Simulation summary

Compound  Symmetry  Case  Functional  Remark  Result
Cs₃MnH₅  I4/mcm, tetragonal  neutral vacant Mn site, 36-atom cell, μ_i = μ_i(pure element)  r2SCAN+rVV10  -  E$_{form}$ 5.09 eV
Pd$_2$Sn$_4$Sb  R$\bar{3}$m  Pd-site Co ($\mathrm{Co_{Pd}}$), 1 of 8 replaced  r2SCAN meta-GGA  -  DOS near E$_F$ (about ±0.4 eV) 0.484 states/eV per atom
Zr$_5$FePt$_2$(100)  Pbam  7.2 Å thick  N12  -  E$_{vac}$ − E$_F$ 2.80 eV
Zr$_2$Ir$_3$PtSi$_4$  P$\bar{4}$m2  neutral Ir on the Zr site ($\mathrm{Ir_{Zr}}$), relative to the pure elements, supercell of 40 atoms  AM05  doubtful: it includes the strain energy of another functional's geometry  E$_{form}$ 3.96 eV
NaGeSb  P6$_3$mc  Sb-site Sn ($\mathrm{Sn_{Sb}}$), 1 of 8 replaced  PBEsol+D3(BJ)  doubtful  net spin magnetic moment per cell 0.000 Bohr magnetons; maximum atom-resolved spin moment 0.000 Bohr magnetons
CoCuIn  Cmcm  Co-site Fe ($\mathrm{Fe_{Co}}$), 1 of 8 replaced  DFT (PBEsol)  -  DOS near E$_F$ (about ±0.4 eV) 0.792 states/eV per atom; spin polarization near the Fermi level -2.08 %; net spin magnetic moment per cell 0.916 Bohr magnetons; maximum atom-resolved spin moment 2.472 Bohr magnetons
Ag$_2$PO$_4$  Fddd  P-site As ($\mathrm{As_{P}}$), 1 of 6 replaced  DFT-LDA  -  DOS near E$_F$ (about ±0.4 eV) 0.380 states/eV per atom
CuIrPt2Ni4Al8  C2/m  -  PET-OMat-S (machine-learned potential)  -  arithmetic mean of the Voigt and Reuss shear moduli 41.12 GPa; VRH Young's modulus 113.9 GPa; max. Γ phonon freq. (computed cell) 342.2 cm^-1; enthalpy of mixing ΔH$_{mix}$ from the R$\bar{3}$m end members IrPtNi$_2$Al$_4$ and CuPtNi$_2$Al$_4$ 0.913 meV per atom; isotropic Poisson ratio (VRH) 0.385; polycrystalline longitudinal sound velocity 5.036 km/s
LiSr3TaO6  R-3c  neutral Sr vacancy, 44-atom cell, from the pure elements  r2SCAN meta-GGA  doubtful: it includes the strain energy of another functional's geometry  E$_{form}$ 9.17 eV
In5N2PAs2  Imm2  neutral N vacancy, 30-atom cell, from the pure elements  r2SCAN+D3(BJ)  -  E$_{form}$ 1.26 eV
Sr$_3$PbTe$_4$(110)  P4/mmm  6.6 Å thick  DFT-LDA  doubtful: it includes the strain energy of another functional's geometry  surface energy σ 0.37 J m-2
Rh2Co3Ru  P-1  -  DFT (PBEsol)  -  magnetization M 0.81 μ_B/atom